Simulation summary

According to spin-polarised G0W0 from HSE06 (with r2SCAN+U's spin-orbit coupling added), ScCu<sub>2</sub>O<sub>4</sub> [C2/c, no. 15] has a splitting of the conduction edge between the spins by G0W0 from HSE06 with spin-orbit coupling of 0.00 eV, a band gap by G0W0 from HSE06 with spin-orbit coupling of 2.35 eV and a margin from the conduction edge up to the lowest empty d level by G0W0 from HSE06 with spin-orbit coupling of 0.00 eV.